the aqueous cleavage of the B-O bond of B(OH)2-OSi(OH)3 (a cluster model of borosilicate glass) by acid hydrolysis with H3O⁺, 1 further explicit water, etchant at 1 mol/L, associative path by ωB97M-V/SMD//B3LYP-D4 (remark: this method missed its lab check; with so few waters the separated reactants lie too high, so the etchant seems too reactive) → electronic energy change on forming the reactant complex from the isolated reactants -36.9 kJ mol⁻¹, electronic energy of the first saddle point (B–O bond formation) measured from the separated reactants -5.4 kJ mol⁻¹, first-intermediate (adduct) electronic energy relative to the free reactants -10.7 kJ mol⁻¹, second-step (H transfer) transition-state electronic energy relative to the reactants at infinite separation 15.4 kJ mol⁻¹, electronic energy of the second intermediate (adduct) relative to the isolated reactants 14.6 kJ mol⁻¹, E_elec of the B–O cleavage/H-transfer transition state TS3 relative to the sum of the isolated reactant energies 19.5 kJ mol⁻¹
Ge-Si bond-breaking step in wet etching of SiGe (modeled by the GeH₃-SiH₃ cluster) by liquid water, direct mechanism in pure water, no adduct, 3 extra explicit H2O by ωB97M-V/SMD//B3LYP-D4 (remark: this method missed its lab check) → electronic energy change on forming the reactant complex from the isolated reactants -17.0 kJ mol⁻¹, electronic energy of the first transition state relative to the separated reactants (Ge-O forms and Ge-Si breaks) 163.2 kJ/mol, electronic energy of the post-cleavage intermediate (new group on the central atom) minus the sum of the electronic energies of the isolated reactants 147.9 kJ mol⁻¹, electronic energy of TS2 (2 H transfers) relative to the separated reactants 160.1 kJ mol⁻¹, electronic energy of the exit-channel complex relative to the separated-reactant asymptote -13.1 kJ mol⁻¹
reaction of GeCl(OH)₂–OGeH₃ (model compound for GeO₂) with HF and the H₃O⁺ ion that cleaves the Ge–O linkage in water, associative reaction path, 1 M etchant as a preformed complex, 3 added explicit waters by ωB97M-V/SMD//B3LYP-D4 (remark: this method missed its lab check) → electronic energy change on forming the reactant complex from the isolated reactants -46.3 kJ mol⁻¹, Eel(TS1) − Eel(separated reactants) for Ge–F bond formation with H transfer -36.7 kJ mol⁻¹, first-intermediate (adduct) electronic energy relative to the free reactants -64.0 kJ mol⁻¹, second-step (H transfer) transition-state electronic energy relative to the reactants at infinite separation -54.0 kJ mol⁻¹, electronic energy of the second intermediate (adduct) relative to the isolated reactants -77.6 kJ mol⁻¹, relative electronic energy of TS3 (Ge-O scission, separated reactants set to zero) -50.2 kJ mol⁻¹
aqueous cleavage of the Si-C bond of SiF-CH2 at a corner of the cage Si4(CH2)6, whose other corners bear H (a cluster model of SiC) by HF, associative attack at 1 molar etchant, with 3 more water molecules included explicitly by ωB97M-V/SMD//B3LYP-D4 (remark: this method missed its lab check) → electronic energy change on forming the reactant complex from the isolated reactants -23.0 kJ mol⁻¹, electronic energy of the adduct intermediate relative to the separated reactants 74.0 kJ mol⁻¹, electronic energy of TS2 (Si–C bond cleavage and 2 H transfers) relative to separated reactants 127.8 kJ mol⁻¹, electronic energy of the exit-channel complex relative to the separated-reactant asymptote -104.9 kJ mol⁻¹
Y–O bond cleavage in the yttrium silicate cluster model Y(OH)₂(H₂O)–OSi(OH)₃ by HF with H₃O⁺ in aqueous solution, 3 additional explicit water molecules, 1 M preassociated etchant, incoming ligand binds to the metal first by ωB97M-V/SMD//B3LYP-D4 (remark: this method missed its lab check; includes the metal's uptake of water; the metal may hold too few waters; forms with a further bridge, which can be much lower, were left out) → electronic energy change on forming the reactant complex from the isolated reactants -235.1 kJ mol⁻¹, electronic energy of the first saddle point (Y–F bond formation) measured from the separated reactants -221.4 kJ mol⁻¹, first-intermediate electronic energy (after the metal binds a new group other than water, before bond cleavage) referenced to the reactants at infinite separation -265.6 kJ mol⁻¹, electronic energy of TS2 (2 H transfers) relative to the separated reactants -217.1 kJ mol⁻¹, second-intermediate electronic energy (bond not yet cleaved, incoming non-water group coordinated to the metal, zero at infinitely separated reactants) -224.1 kJ mol⁻¹, relative electronic energy of TS3 (Y-O scission, separated reactants set to zero) -214.2 kJ mol⁻¹
the aqueous cleavage of the Sn-O bond of Sn(OH)3-OSn(OH)3 (a cluster model of SnO2) by F⁻, 3 further explicit waters, etchant at 1 mol/L, a path on which the metal first binds the new group by ωB97M-V/SMD//B3LYP-D4 (remark: this method missed its lab check; includes the metal's uptake of water; the metal may hold too few waters; forms with a further bridge, which can be much lower, were left out) → electronic energy change on forming the reactant complex from the isolated reactants -153.4 kJ mol⁻¹, electronic energy of the first transition structure (Sn–F formation accompanied by 2 H transfers) measured from the reactants at infinite separation -117.3 kJ mol⁻¹, ΔEel of the intermediate vs. separated reactants (scissile bond intact, new non-aqua ligand on the metal) -145.3 kJ mol⁻¹, electronic energy change from the isolated reactants to transition state 2 (Sn-O bond dissociation) -139.7 kJ mol⁻¹, electronic energy of the exit-channel complex relative to the separated-reactant asymptote -163.5 kJ mol⁻¹
aqueous cleavage of the Si-O bond of Si(OH)-O at a corner of the cube Si8O12, whose other corners bear H (a cluster model of SiO2) by HF, associative attack at 1 molar etchant, with 3 more water molecules included explicitly by ωB97M-V/SMD//B3LYP-D4 (remark: this method missed its lab check) → electronic energy change on forming the reactant complex from the isolated reactants -35.0 kJ mol⁻¹, electronic energy of the first saddle point (Si–F bond formation) measured from the separated reactants -47.1 kJ mol⁻¹, electronic energy of the adduct intermediate relative to the separated reactants -50.3 kJ mol⁻¹, electronic energy of the second transition state (Si–O bond breaking with hydrogen transfer) with respect to the isolated reactants 3.7 kJ mol⁻¹, electronic energy of the exit-channel complex relative to the separated-reactant asymptote -43.3 kJ mol⁻¹
aqueous cleavage of the Si-Si bond of SiH3-SiH3 (a cluster model of silicon) by water, direct mechanism in pure water, no adduct, 3 extra explicit H2O by ωB97M-V/SMD//B3LYP-D4 (remark: this method missed its lab check) → electronic energy change on forming the reactant complex from the isolated reactants -14.4 kJ mol⁻¹, electronic energy of the first transition state relative to the separated reactants (Si-O forms, Si-Si breaks and 2 H transfers) 94.7 kJ/mol, electronic energy of the post-cleavage intermediate (new group on the central atom) minus the sum of the electronic energies of the isolated reactants 81.1 kJ mol⁻¹, electronic energy of TS2 (2 H transfers) relative to the separated reactants 83.6 kJ mol⁻¹, electronic energy of the exit-channel complex relative to the separated-reactant asymptote -87.4 kJ mol⁻¹
the aqueous cleavage of the Si-Ge bond of Si(GeH3)(OH)2-GeH3 (a cluster model of SiGe) by water (helped by HF), 3 further explicit waters, etchant at 1 mol/L, direct path with no adduct by ωB97M-V/SMD//B3LYP-D4 (remark: this method missed its lab check) → electronic energy change on forming the reactant complex from the isolated reactants -42.8 kJ mol⁻¹, electronic energy of the first transition state relative to the separated reactants (Si-O forms, Si-Ge breaks and H transfer) 23.9 kJ/mol, electronic energy of the post-cleavage intermediate (new group on the central atom) minus the sum of the electronic energies of the isolated reactants 8.8 kJ mol⁻¹, electronic energy of TS2 (2 H transfers) relative to the separated reactants 25.4 kJ mol⁻¹, electronic energy of the exit-channel complex relative to the separated-reactant asymptote -123.3 kJ mol⁻¹
silicon nitride wet-etch step in which aqueous H₃O⁺ breaks the Si-N bond of the model cluster Si(OH)₃-NH₂ by acid hydrolysis, associative attack at 1 molar etchant, with 2 more water molecules included explicitly by ωB97M-V/SMD//B3LYP-D4 (remark: this method missed its lab check) → electronic energy change on forming the reactant complex from the isolated reactants -85.4 kJ mol⁻¹, electronic energy of the first saddle point (Si–O bond formation) measured from the separated reactants -77.5 kJ mol⁻¹, electronic energy of the adduct intermediate relative to the separated reactants -94.9 kJ mol⁻¹, electronic energy of TS2 (Si–N bond cleavage and 4 H transfers) relative to separated reactants -50.6 kJ mol⁻¹, electronic energy of the exit-channel complex relative to the separated-reactant asymptote -145.3 kJ mol⁻¹
aqueous cleavage of the Si-O bond of Si(OH)3-OPO(OH)2 (a cluster model of phosphosilicate glass) by F⁻, associative attack at 1 molar etchant, with 3 more water molecules included explicitly by ωB97M-V/SMD//B3LYP-D4 (remark: this method missed its lab check) → electronic energy change on forming the reactant complex from the isolated reactants -108.5 kJ mol⁻¹, Eel(TS1) − Eel(separated reactants) for Si–F bond formation with H transfer -83.9 kJ mol⁻¹, electronic energy of the adduct intermediate relative to the separated reactants -124.2 kJ mol⁻¹, electronic energy change from the isolated reactants to transition state 2 (Si-O bond dissociation) -111.8 kJ mol⁻¹, electronic energy of the exit-channel complex relative to the separated-reactant asymptote -128.1 kJ mol⁻¹
aqueous-phase scission of the silicon–carbon bond in Si(NH₂)₃-CH₂SiH₃ (a molecular model for SiCN) by the OH⁻ ion, associative attack at 1 molar etchant, with 3 more water molecules included explicitly by ωB97M-V/SMD//B3LYP-D4 (remark: this method missed its lab check) → electronic energy change on forming the reactant complex from the isolated reactants -37.2 kJ mol⁻¹, electronic energy of the first saddle point (Si–O bond formation) measured from the separated reactants -5.1 kJ mol⁻¹, electronic energy of the adduct intermediate relative to the separated reactants -35.4 kJ mol⁻¹, electronic energy of the second transition state (Si–C bond breaking with hydrogen transfer) with respect to the isolated reactants 28.4 kJ mol⁻¹, electronic energy of the exit-channel complex relative to the separated-reactant asymptote -138.9 kJ mol⁻¹
the aqueous oxidation of the Si-Si bond of Si(SiH3)2(OH)-SiH3 (a cluster model of silicon) by H2O2, 6 further explicit waters, etchant at 1 mol/L, multistep oxidation by ωB97M-V/SMD//B3LYP-D4 (remark: this method missed its lab check) → electronic energy change on forming the reactant complex from the isolated reactants -39.2 kJ mol⁻¹, electronic energy of the first transition structure (Si–O formation accompanied by 2 H transfers) measured from the reactants at infinite separation 28.8 kJ mol⁻¹, electronic energy of the adduct intermediate relative to the separated reactants 13.2 kJ mol⁻¹, electronic energy of the second transition state relative to the separated reactants (Si-O forms, Si-Si breaks, O-O breaks and 2 H transfers) 32.6 kJ/mol, electronic energy of the exit-channel complex relative to the separated-reactant asymptote -562.2 kJ mol⁻¹
the aqueous cleavage of the Ge-Si bond of GeF3-SiH3 (a cluster model of SiGe) by water, 3 further explicit waters, in pure water, associative path by ωB97M-V/SMD//B3LYP-D4 (remark: this method missed its lab check) → electronic energy change on forming the reactant complex from the isolated reactants -32.8 kJ mol⁻¹, electronic energy of the adduct intermediate relative to the separated reactants -37.6 kJ mol⁻¹, electronic energy of TS2 (Ge–Si bond cleavage and 2 H transfers) relative to separated reactants 149.7 kJ mol⁻¹, electronic energy of the exit-channel complex relative to the separated-reactant asymptote -45.8 kJ mol⁻¹
splitting of the Si–N linkage of Si(NH₂)₃-N(SiH₃)₂ (a molecular model of silicon nitride) by a pair of HF molecules in aqueous media, associative reaction path, 1 M etchant as a preformed complex, 3 added explicit waters by ωB97M-V/SMD//B3LYP-D4 (remark: this method missed its lab check) → electronic energy change on forming the reactant complex from the isolated reactants -66.1 kJ mol⁻¹, electronic energy of the first saddle point (Si–F bond formation) measured from the separated reactants -61.1 kJ mol⁻¹, first-intermediate (adduct) electronic energy relative to the free reactants -113.5 kJ mol⁻¹, electronic energy of TS2 (2 H transfers) relative to the separated reactants -96.7 kJ mol⁻¹, electronic energy of the second intermediate (adduct) relative to the isolated reactants -145.2 kJ mol⁻¹, relative electronic energy of TS3 (Si–F bond forming, separated reactants = 0) -134.3 kJ mol⁻¹
aqueous-phase scission of the gallium–arsenic bond in Ga(OH)₂(H₂O)-AsH₂ (a molecular model for GaAs) by the OH⁻ ion, no further explicit waters, etchant at 1 mol/L, hydrolysis by ωB97M-V/SMD//B3LYP-D4 (remark: this method missed its lab check; includes the metal's uptake of water; the metal may hold too few waters; with so few waters the separated reactants lie too high, so the etchant seems too reactive) → electronic energy change on forming the reactant complex from the isolated reactants -129.4 kJ mol⁻¹, electronic energy of the first transition state relative to the separated reactants (Ga-O forms and Ga-As breaks) -38.5 kJ/mol, electronic energy of the intermediate relative to the separated reactants (with the bond broken and no new group other than water on the metal) -51.8 kJ/mol, second-step (H transfer) transition-state electronic energy relative to the reactants at infinite separation -45.7 kJ mol⁻¹, electronic energy of the exit-channel complex relative to the separated-reactant asymptote -117.5 kJ mol⁻¹
breaking of the silicon-silicon bond in SiH(SiH₃)(OH)-SiH₃ (a molecular model of silicon) by the OH⁻ ion in water, associative attack at 1 molar etchant, with 3 more water molecules included explicitly by ωB97M-V/SMD//B3LYP-D4 (remark: this method missed its lab check) → electronic energy change on forming the reactant complex from the isolated reactants -76.2 kJ mol⁻¹, electronic energy of the first saddle point (Si–O bond formation) measured from the separated reactants -39.6 kJ mol⁻¹, first-intermediate (adduct) electronic energy relative to the free reactants -62.3 kJ mol⁻¹, TS2 electronic energy referenced to the free reactants (Si-Si bond-breaking step) -54.5 kJ mol⁻¹, electronic energy of the bond-cleaved second intermediate (new substituent at the center) measured from the reactants at infinite separation -77.8 kJ mol⁻¹, ΔE(TS3, H transfer) relative to isolated reactants -63.2 kJ mol⁻¹
the aqueous cleavage of the Ga-N bond of GaCl2(H2O)-NH2 (a cluster model of GaN) by water, 3 further explicit waters, in pure water, hydrolysis by ωB97M-V/SMD//B3LYP-D4 (remark: this method missed its lab check; includes the metal's uptake of water; the metal may hold too few waters) → electronic energy change on forming the reactant complex from the isolated reactants -35.0 kJ mol⁻¹, ZPE-uncorrected electronic energy of the Ga–N scission saddle point relative to the separated-reactant limit 9.3 kJ mol⁻¹, electronic energy of the exit-channel complex relative to the separated-reactant asymptote -45.0 kJ mol⁻¹
aqueous hydrolysis of the Si-O bond of Si(NH₂)₂(OH)-OSiH₃ (SiON cluster model) assisted by H₃PO₄, associative attack at 1 molar etchant, with 3 more water molecules included explicitly by ωB97M-V/SMD//B3LYP-D4 (remark: this method missed its lab check) → electronic energy change on forming the reactant complex from the isolated reactants -73.2 kJ mol⁻¹, first-intermediate (adduct) electronic energy relative to the free reactants -116.0 kJ mol⁻¹, second-step (H transfer) transition-state electronic energy relative to the reactants at infinite separation -95.1 kJ mol⁻¹, electronic energy of the second intermediate (adduct) relative to the isolated reactants -142.1 kJ mol⁻¹, relative electronic energy of TS3 (Si–O bond forming, separated reactants = 0) -109.0 kJ mol⁻¹, electronic energy of INT3 (adduct) relative to the separated reactants -143.0 kJ mol⁻¹
the aqueous cleavage of the Si-N bond of Si(NH2)3-NHSiF3 (a cluster model of silicon nitride) by OH⁻, 3 further explicit waters, etchant at 1 mol/L, associative path by ωB97M-V/SMD//B3LYP-D4 (remark: this method missed its lab check) → electronic energy change on forming the reactant complex from the isolated reactants -51.0 kJ mol⁻¹, Eel(TS1) − Eel(separated reactants) for Si–O bond formation with H transfer -8.1 kJ mol⁻¹, electronic energy of the adduct intermediate relative to the separated reactants -55.8 kJ mol⁻¹, electronic energy change from the isolated reactants to transition state 2 (Si-N bond dissociation) -28.7 kJ mol⁻¹, electronic energy of the exit-channel complex relative to the separated-reactant asymptote -83.6 kJ mol⁻¹
aqueous Ti–N bond cleavage by H2O in Ti(OH)₃-NHTi(OH)₃ (oxidized Ti nitride surface cluster), +3 explicit H2O, pure H2O, hydrolysis by ωB97M-V/SMD//B3LYP-D4 (remark: this method missed its lab check; includes the metal's uptake of water; the metal may hold too few waters; forms with a further bridge, which can be much lower, were left out) → electronic energy change on forming the reactant complex from the isolated reactants -79.1 kJ mol⁻¹, ZPE-uncorrected electronic energy of the Ti–N scission saddle point relative to the separated-reactant limit -42.5 kJ mol⁻¹, electronic energy of the exit-channel complex relative to the separated-reactant asymptote -109.8 kJ mol⁻¹
cleavage of the Ge–O bond by HCl in water for the GeH₂(SiH₃)-OH cluster model of SiGe, associative reaction path, 1 M etchant as a preformed complex, 3 added explicit waters by ωB97M-V/SMD//B3LYP-D4 (remark: this method missed its lab check) → electronic energy change on forming the reactant complex from the isolated reactants -40.8 kJ mol⁻¹, electronic energy of the first transition structure (Ge–Cl formation accompanied by 2 H transfers) measured from the reactants at infinite separation -26.0 kJ mol⁻¹, electronic energy of the adduct intermediate relative to the separated reactants -59.1 kJ mol⁻¹, electronic energy of the exit-channel complex relative to the separated-reactant asymptote -59.1 kJ mol⁻¹
aqueous-phase scission of the silicon–oxygen bond in Si(OH)₃-OSi(OH)₃ (a molecular model for SiO₂) by the H₂F₃⁻ ion, associative attack at 1 molar etchant, with 3 more water molecules included explicitly by ωB97M-V/SMD//B3LYP-D4 (remark: this method missed its lab check) → electronic energy change on forming the reactant complex from the isolated reactants -84.4 kJ mol⁻¹, electronic energy of the first saddle point (Si–F bond formation) measured from the separated reactants -44.0 kJ mol⁻¹, electronic energy of the adduct intermediate relative to the separated reactants -65.2 kJ mol⁻¹, electronic energy of the second transition state (Si–O bond breaking with hydrogen transfer) with respect to the isolated reactants -51.1 kJ mol⁻¹, electronic energy of the exit-channel complex relative to the separated-reactant asymptote -95.2 kJ mol⁻¹
the aqueous cleavage of the Si-C bond of Si(CH2SiH3)F2-CH2SiH3 (a cluster model of SiC or SiCO) by OH⁻, 3 further explicit waters, etchant at 1 mol/L, associative path by ωB97M-V/SMD//B3LYP-D4 (remark: this method missed its lab check) → electronic energy change on forming the reactant complex from the isolated reactants -27.3 kJ mol⁻¹, Eel(TS1) − Eel(separated reactants) for Si–O bond formation with H transfer -26.6 kJ mol⁻¹, electronic energy of the adduct intermediate relative to the separated reactants -101.5 kJ mol⁻¹, electronic energy of the second transition state (Si–C bond breaking with hydrogen transfer) with respect to the isolated reactants 31.7 kJ mol⁻¹, electronic energy of the exit-channel complex relative to the separated-reactant asymptote -172.7 kJ mol⁻¹